DFT results

| formula | space group | method | result |
|---|---|---|---|
| Tl2CaP2O6 | R-3m | DFT (r2SCAN) | occupation n_2p per O atom 5.0; occupied O 2p band center relative to the valence band maximum -3.05 eV |
| Yb3Ir3Ga8 | Immm, orthorhombic | DFT (r2SCAN) | occupation n_5d per Yb atom 2.0; band center ε_5d − EF of occupied Yb states -3.73 eV; occupation n_4f per Yb atom 13.6; band center ε_4f − EF of occupied Yb states -0.60 eV; occupation n_5d per Ir atom 8.0; band center ε_5d − EF of occupied Ir states -2.82 eV |